DFT results

r²SCAN run on tetragonal Sr2MgWO6, (112) face (remark: perhaps lowered by a distortion) finished: surface energy per unit area = 1.22 J/m2
HSE06 with spin-orbit coupling run on rhombohedral AgAsSe2 (No. 166) finished: calculated band gap E_g = 0.36 eV; vs experiment: AgAsSe2 (rocksalt (B1), Fm-3m): band gap 0.9 eV
r²SCAN run on ZrNi2Zn3 (Imm2) finished: volume = 13.8 Å³ per atom
r2SCAN, harmonic run on tetragonal BaMg2F6 (No. 123) finished: min. optical phonon freq. at Γ (DFT-r2SCAN, neg. if imag.) = 120 cm^-1, r2SCAN frequency of the highest-lying Γ phonon before the LO-TO correction = 644 cm^-1, ω_min at cell-doubling q-points (r2SCAN, negative if imaginary) = 31 cm^-1, frequency of the leading phonon instability in r²SCAN (negative, 0 if no mode is unstable) = 0 cm^-1, highest lattice vibrational frequency from the r2SCAN meta-GGA = 702 cm^-1, mean vibrational frequency from the r²SCAN functional = 269 cm^-1
r²SCAN run on tetragonal Cu5Au7 (No. 123) finished: volume = 15.1 Å³ per atom
GGA-PBEsol run on rhombohedral Hf5Al2C3 (No. 166), F at infinite dilution finished: solution energy of F on the C site = -2.84 eV, ΔH_sol(F on C site) at saturation = 1.79 eV, ΔV per F-for-C substitution = -0.6 Å³
r²SCAN run on triclinic ZnPt7(SO4)8 (No. 2), (120) face (remark: may be polar) finished: surface energy per unit area = 0.60 J/m2
r²SCAN run on hexagonal MoGe2 (No. 180), NSP calculation finished: shear modulus G = 117 GPa, E = 288 GPa
evGW0 run on monoclinic Al4C2SeS (No. 7) finished: calculated band gap E_g = 3.96 eV
the study of doping limits (r2SCAN, against HSE06's band edges) run on tetragonal LiCu2SbS4 (No. 121) finished: CBM energy minus n-type Fermi-level pinning energy = 0.18 eV, p-type doping limit relative to the valence band maximum = -0.49 eV
the study of a defect (r2SCAN, against HSE06's band edges, with one trapped carrier's self-interaction removed) run on orthorhombic Ba5Si2N6 (No. 19), K_{Ba} finished: defect formation energy at mid-gap under the most favorable growth conditions = 0.98 eV
r²SCAN run on orthorhombic Fe2GaAl (No. 47) finished: volume = 13.0 Å³ per atom
r2SCAN+rVV10, against HSE06's band edges run on cinnabar (HgS) (No. 154), Li_{Hg} finished: donor depth below E_c = 1.62 eV, acceptor transition level relative to the valence band maximum = 0.59 eV, deepest defect level measured from the nearest band edge = 0.59 eV, defect luminescence band maximum = 1.47 eV, classical carrier capture barrier ΔE_b = 1.31 eV
r²SCAN run on monoclinic Ra2Mg(PO4)2 (No. 14) finished: shear modulus G = 31 GPa, E = 80 GPa
r²SCAN run on hexagonal Pr2Zn6Si3 (No. 189) (remark: 4f moments left out) finished: magnetization M = 0.00 μB/atom
r2SCAN+U run on orthorhombic MgCrO4 (No. 63), (011) face finished: energy of adsorption of NH3 at a metal or metalloid ion site = -1.15 eV
evGW0 from r2SCAN run on monoclinic Zn3Mo2O9 (No. 11) finished: minimum direct band gap (evGW0) = 6.01 eV
HSE06 run on orthorhombic NaErTi2O6 (No. 31) (remark: 4f levels left out) finished: calculated band gap E_g = 4.09 eV
r²SCAN run on tetragonal ErAgSb2 (No. 129), (001) face (remark: on the Er side of (001), nearest to Er) finished: r2SCAN H2* dissociation barrier = 1.07 eV, E_a(H2(g) dissociative adsorption, r2SCAN) = 0.777 eV, r2SCAN dissociative adsorption energy of H2 (adjacent fragments) = 0.31 eV, transition-state (TS) energy for H2 splitting at the r2SCAN level = 0.78 eV
r²SCAN run on orthorhombic Zn2Ga2O5 (No. 61) finished: magnetization M = 0.00 μB/atom
r2SCAN+rVV10 run on tetragonal TaCd7Zn8Sn16Sb32 (No. 81) (remark: the magnetic order is undecided) finished: maximum on-site magnetic moment = 0.99 μB, saturation magnetisation μ_0M_s = 0.01 T, magnitude of the spin polarisation P at the Fermi energy = 7 %, ferromagnetic stabilization energy relative to the lowest competing magnetic order = 2 meV per magnetic atom
GGA-PBEsol run on CaPt4Ga2 (P42/mnm), neutral Ga vacancy finished: vacancy-induced Δμ_tot = 0.00 μB
r²SCAN run on cubic Y15Au16Sb (No. 225) finished: compression modulus = 91 GPa
a search for hops corrected in HSE06 (with a learned potential, which alone relaxed some or all structures) run on tetragonal BaSr4Au2O8 (No. 139), ion: Cu, by: interstitial, directions: 1 finished: HSE06 migration barrier of interstitial Cu along the lowest-energy path = 1.195 eV